First-principles data

Compound, Symmetry, Functional, Result
mercury cadmium telluride HgCd2Te3, Cc, HSE06, ΔH_f -0.5 eV atom⁻¹
Ho2Ir2Be, C2/c, r2SCAN, ΔH_f -0.9 eV atom⁻¹
strontium europium bismuth oxide Sr2EuBiO6, P21/c, r2SCAN, shear modulus μ 59 GPa; tensile modulus 152 GPa
calcium lead telluride CaPbTe2, R-3m, r2SCAN+rVV10, D_calc 6.25 g cm⁻³; signed distance to the hull of all other phases (positive above) 25 meV per atom; E_coh 3.76 eV atom⁻¹